| Formula | Space group | experiment | Theory | Result |
|---|---|---|---|---|
| Ba$_{2}$CuO$_{3}$Br | C2/m | - | r2SCAN+rVV10 | density 5.14 g/cc; cohesive energy of the solid 4.68 eV per atom; N(E$_{F}$) 0.31 per eV per atom |
| RuI$_{2}$F$_{4}$ | P$\bar{1}$ | - | r2SCAN+rVV10 | density 5.21 g/cc; ΔE vs. competing phases 42 meV per atom; cohesive energy of the solid 3.23 eV per atom |
| Mg$_{2}$GeO$_{4}$ | Fd$\bar{3}$m | density = 4.38 g/cm³ (spinel) | r2SCAN | density 4.39 g/cc; cohesive energy of the solid 5.23 eV per atom |
| Li$_{4}$Ni$_{3}$Fe$_{4}$O$_{11}$ | P1 | - | r2SCAN+U | density 5.07 g/cc; ΔE vs. competing phases 10 meV per atom |
| (NO$_{2}$)CoNF$_{4}$ | P2/m | - | r2SCAN+U+rVV10 | density 2.62 g/cc; ΔE vs. competing phases 7 meV per atom |
| Cu$_{3}$PSe$_{4}$ | Pmn2$_{1}$ | - | r2SCAN | density 5.47 g/cc; ΔE vs. competing phases -24 meV per atom; cohesive energy of the solid 3.35 eV per atom |
| ZnCr$_{2}$O$_{2}$Cl$_{4}$ | Cm | - | r2SCAN | density 3.10 g/cc; ΔE vs. competing phases 19 meV per atom; cohesive energy of the solid 3.94 eV per atom |
| CsRbLu$_{2}$O$_{4}$ | P$\bar{6}$m2 | - | r2SCAN+rVV10 | density 7.81 g/cc; ΔE vs. competing phases 2 meV per atom; cohesive energy of the solid 5.72 eV per atom |
| NaLi5B2N4 | P21 | - | r2SCAN | density 1.90 g/cc; ΔE vs. competing phases 27 meV per atom; cohesive energy of the solid 4.27 eV per atom |
| Ag2ZnSe2 | P-4m2 | - | r2SCAN+rVV10 | density 6.71 g/cc; ΔE vs. competing phases 130 meV per atom; cohesive energy of the solid 2.96 eV per atom; N(E$_{F}$) 0.01 per eV per atom |
| Zn2Ni3RuO8 | R-3m | - | r2SCAN | density 6.16 g/cc; ΔE vs. competing phases -14 meV per atom; cohesive energy of the solid 4.59 eV per atom; N(E$_{F}$) 0.27 per eV per atom |
| Mn2Cu5GaAs2 | I4/mmm | - | r2SCAN+rVV10 | density 7.93 g/cc; ΔE vs. competing phases 37 meV per atom; cohesive energy of the solid 3.87 eV per atom; N(E$_{F}$) 0.18 per eV per atom |